DFT results

Crystal  Space group  Method  Surface formation energy [J m-2]
triclinic B6 Ba3 Ge2 O16(121) surface  P-1, no. 2  DFT-r2SCAN  0.7